Computed values

Q: What does rev-vdW-DF2 give for bond cleavage in HCHO* to yield HCO* and H* on Ir(111) with an acetylacetonate adlayer of 3.1 ligands nm⁻² (1.61 nm² cell, acac: acetylacetonate) (remark: this method missed its lab check on clean surfaces' barriers; the layer has a lower arrangement that the search missed; the layer rearranges into a higher form than its reference, and a lower one may exist; the search may have missed a lower arrangement of the layer; the saddle is mainly another motion than the bond's breaking; the clean surface's cell may differ in width; the clean surface's value is doubtful)?
A: The difference in gas-referenced transition-state energy between the covered and clean surfaces (covered − clean) is 0.19 eV.

Task: estimate the r²SCAN+rVV10 result for the band of the O-H stretch of weakly hydrogen-bonded OH bonded to Si (one mode per cell) at the reacting site after the step Y-O-H* + HfCl4 → Y-O-HfCl3* + HCl (earlier: YCp3 binds at O-H and loses Cp as CpH, then H2O replaces the grafted group's Cp with OH, releasing CpH (twice)) on α-cristobalite SiO2(101) with 4.9 single silanols per nm² (1.6 nm² cell) (remark: not checked against measurements; one OH had gained or lost an atom beforehand, which the equation doesn't show; the product may have lower forms).
Answer: IR band intensity per simulation cell (electric field along the surface normal) 110 km/mol

Q: What does DFT (r2SCAN) give for antipolar orthorhombic (Pbca) Hf0.5Zr0.5O2 with Si on 6.25% of the cation sites and uncompensated vacancies on 1.56% of the O sites (stress-free, one quasi-random Hf15Zr15Si2O63 cell) (remark: not checked against measurements)?
A: The shortest pseudocubic lattice parameter is 5.010 angstrom, the intermediate pseudocubic lattice parameter is 5.069 angstrom and the largest of the three pseudocubic cell lengths is 5.205 angstrom.

Q: What does DD-r²SCAN give for carbon incorporated on the oxygen sublattice next to a hydrogen interstitial defect in bixbyite In₂O₃ (net spin moment: 0 μB for charge +3, 1 μB for charge +2, metastable defect configuration for charge +3) (remark: it has rearranged away from the named sites; one charge is never the lowest (negative U); the host also self-traps holes; such barriers missed their lab check, and real ones can be far lower)?
A: The classical h⁺ capture barrier (CCD curve crossing, q_initial = +2) is 0.06 eV and the Marcus barrier for hole capture in charge state +2 is 0.03 eV.

Task: estimate the r²SCAN+rVV10 result for the band of the antisymmetric C-H stretch of CH3 bonded to Al (2 modes per cell) at the reacting site after the step AlMe3 → AlMe2* + Me* on bare Mo(110) (1.1 nm² cell) (remark: such values missed their lab check in r2SCAN+rVV10; the product may have lower forms).
Answer: intensity-weighted band centre (harmonic) 3094 cm⁻¹, anharmonic frequency (Morse estimate) 2966 cm⁻¹ and harmonic frequency with H replaced by D 2288 cm⁻¹

Task: estimate the DFT (r2SCAN) result for an O atom (bonded to 2 In and 1 Ga at 1.84 to 2.17 Å) in a-In-Ga-O (cation ratio In:Ga = 1:2) (defect-free quenched configuration #7) (remark: such values missed their lab check; a learned potential made the glass).
Answer: NQCC C_Q for ¹⁷O 4.11 MHz and asymmetry ηQ of the quadrupole coupling tensor 0.31

Task: estimate the r²SCAN+rVV10//rev-vdW-DF2 result for the reaction Si3H8* → SiH3SiHSiH3* + H* on Si-terminated TaSi2(10-12) precovered with 7.9 CH3O per nm² (1.53 nm² cell) (remark: the same calculation in rev-vdW-DF2 missed its lab check on clean surfaces' barriers; the layer has a lower arrangement that the search missed; the surface itself rearranges; counts from the reactant's rearranged layer; the top may be too high, as its layer is in a higher form than the reactant's; the search may have missed a lower arrangement of the layer; may include a further rebuilding of the surface; getting through the layer probably has a higher barrier; only an estimate, as no saddle converged; further bonds break past the saddle).
Answer: ETS relative to the gas-phase reactant 1.07 eV

Task: estimate the ωB97M-V/SMD//B3LYP-D4 result for the Si-O bond-breaking step in wet etching of SiO₂ (modeled by the Si(OH)₂F-OSiH₃ cluster) by liquid water (no extra explicit waters, [etchant] = 1 mol/L, by an associative mechanism) (remark: this method missed its lab check; the change with temperature is unreliable).
Answer: activation free energy at 80 °C (largest rise from the reactants or any earlier minimum) 131.9 kJ/mol, per-bond log10 TST rate (rate in s⁻¹) in water alone at T = 80 °C -6.6, activation free energy at 160 °C (largest rise from the reactants or any earlier minimum) 140.7 kJ/mol and per-bond log10 TST rate (rate in s⁻¹) in water alone at T = 160 °C -4.0

Q: What does HSE06 on r²SCAN geometries give for an In atom (bonded to 6 O at 2.12 to 2.40 Å) in a-In-Ga-O (cation ratio In:Ga = 1:5) (defect-free quenched configuration #7) (remark: such values missed their lab check, which had only other elements; a learned potential made the glass)?
A: The ¹¹⁵In NMR quadrupolar coupling parameter C_Q is 134 MHz.

Q: What does HSE06 at r²SCAN's lattice give for B on Mg's site in MgO (Fm-3m) (charge 0, C3v symmetry)?
A: The average distance between the defect B atom and 3 neighboring O atoms is 1.534 angstrom.

Task: estimate the r²SCAN+rVV10 result for a C atom (bonded to 3 H and C; one of 4 alike) of intact adsorbed SiH3(NiPr2) on hydroxylated m-ZrO₂(1̄11) at a bridging OH coverage of 4.5 nm⁻² (coverage 0.75 × 10¹⁴ cm⁻²) (remark: a bond of the surface opens).
Answer: length of the C–H bond 1.09 angstrom, C–C bond length 1.53 angstrom and height h above the top non-H atom of the adsorbate-free slab 2.6 angstrom

Task: estimate the DFT (r2SCAN) result for He bound to the N vacancy in cubic HfN (Fm3̄m) (He coordinated by 3 Hf and 3 N, vacancy formation energy included, He referenced to He gas and removed N to elemental N) (remark: not checked against measurements).
Answer: solution energy without ZPE correction 6.94 eV and zero-point-corrected energy of solution ΔE_sol 7.05 eV